First-principles data

Ti6MoCo5 in C2/m, Al substituting for Co (site 2 of 3), 1 in 15 / r2SCAN meta-GGA (remark: doubtful: the cells may be in different spin or electronic states, so their differences needn't come from the stated change) / lattice constant a: 4.277 Å / lattice constant b: 12.82 Å / lattice constant c: 6.059 Å / mean distance from the doped site to its 14 nearest neighbours: 2.816 Å / change in volume per atom: 4.161 %
CsAgCdTe2 in I-4m2, (100) surface, 9.1 Å film / HSE06 hybrid DFT / calculated band gap: 1.92 eV